Calculated properties

At the r2SCAN+rVV10 level, 2-atom Co nanocluster on ML h-BN (most stable cluster geometry obtained, surface reaction not included) (remark: this method missed its lab check; the reference is hcp Co, though this method puts fcc lower) shows an energy per atom relative to the bulk metal of 3.29 eV.
At the r2SCAN + T-matrix and Boltzmann transport level, Ni_i in cubic diamond (carbon) (charge q = 0, n_def = 1×10²⁰ cm⁻³) (remark: this method missed its lab check) shows a mean phonon-defect scattering rate from the force-constant change alone (4 THz) of 8.5 ns⁻¹, a mean phonon-defect scattering rate from the force-constant change alone (6 THz) of 110 ns⁻¹, a mean phonon-defect scattering rate from the force-constant change alone (8 THz) of 640 ns⁻¹, a mean phonon-defect scattering rate from the force-constant change alone (12 THz) of 250 ns⁻¹, a mean phonon-defect scattering rate from the force-constant change alone (16 THz) of 160 ns⁻¹ and a mean phonon-defect scattering rate from the force-constant change alone (24 THz) of 170 ns⁻¹.